First-principles data

r2SCAN+rVV10 run on initially bare NiSi(010) surface (Pnma, shortest axis b) at an adsorbed H coverage of 14.2 nm⁻², 1.13 nm² surface cell (remark: a rebuilt layer, which a real surface needn't reach; from a provisional projection; the starting surface has a lower form) finished: avg. ICOHP of intact Si–Ni/Si–Si back bonds, before modification, surface Si binding 1 added H = -2.22 eV, ICOHP_avg of unbroken back bonds to Ni and Si (modified surface, surface Si bonded to 1 added H) = -2.14 eV